Computed values

crystal	space group	system	functional	remark	result
Dy2O3	Ia-3, cubic	substitutional sulfur impurity at the oxygen site (SO), using elemental reference phases for the atomic chemical potentials	HSE06 hybrid DFT	the guest's 4f shell is frozen; not checked against measurements	formation energy (E_F = E_g/2) 3.90 eV; favored charge state for the Fermi level at the gap center 0.00 e; defect formation energy ΔH_D,q (q = +4, E_F = E_V) -1.47 eV; defect formation energy ΔH_D,q (q = +2, E_F = E_V) 0.49 eV; defect formation energy ΔH_D,q (q = 0, E_F = E_V) 3.90 eV; defect formation energy ΔH_D,q (q = -1, E_F = E_V) 9.08 eV
zinc-blende Ge0.5Si0.5	-	copper interstitial (Cu_i), using elemental reference phases for the atomic chemical potentials	rev-vdW-DF2 with HSE06 band edges	a lower state may be missing; not checked against measurements	formation energy (E_F = E_g/2) 1.72 eV; favored charge state for the Fermi level at the gap center 1 e
3C-SiC	F-43m	interstitial Ti, with the pure elements as reservoirs	rev-vdW-DF2 with HSE06 band edges	a lower state may be missing; an unsure finite-size correction; not checked against measurements	formation energy (E_F = E_g/2) 5.41 eV; favored charge state for the Fermi level at the gap center 3 e
ordered Ga0.125Al0.875N	Cm, monoclinic	substitutional arsenic impurity at the nitrogen site (AsN), ordered alloy, Wyckoff position 2a, neighbors: 3 Al + 1 Ga, mean distance 1.91 Å, elemental reservoirs	HSE06 hybrid DFT	not checked against measurements	formation energy (E_F = E_g/2) 5.17 eV; favored charge state for the Fermi level at the gap center 0.00 e; defect formation energy ΔH_D,q (q = +1, E_F = E_V) 3.98 eV; defect formation energy ΔH_D,q (q = 0, E_F = E_V) 5.17 eV
cubic Y2O3	-	platinum interstitial (Pt_i), using elemental reference phases for the atomic chemical potentials	rev-vdW-DF2 with HSE06 band edges	a lower state may be missing; not checked against measurements	formation energy (E_F = E_g/2) 3.93 eV; favored charge state for the Fermi level at the gap center 0.00 e
ordered Hf0.5Zr0.5O2	P-1, triclinic	substitutional aluminum impurity at the hafnium site (AlHf), ordered alloy, chemical potentials referenced to the elemental phases	r²SCAN with HSE06 band edges	not checked against measurements	formation energy (E_F = E_g/2) 3.69 eV; favored charge state for the Fermi level at the gap center -1 e
As2Se3	C2/m, monoclinic	substitutional magnesium impurity at the arsenic site (MgAs), 4i lattice site bonded to 6 Se, mean bond length 2.68 Å, formation energies referenced to the elements in their standard phases	HSE06 hybrid DFT	not checked against measurements	formation energy (E_F = E_g/2) -2.64 eV; favored charge state for the Fermi level at the gap center -1 e; defect formation energy ΔH_D,q (q = +1, E_F = E_V) -2.14 eV; defect formation energy ΔH_D,q (q = -1, E_F = E_V) -2.13 eV
ordered In0.125Al0.875N	Cm, monoclinic	substitutional zinc impurity at the indium site (ZnIn), ordered alloy, chemical potentials referenced to the elemental phases	rev-vdW-DF2 with HSE06 band edges	not checked against measurements	formation energy (E_F = E_g/2) -0.23 eV; favored charge state for the Fermi level at the gap center -1 e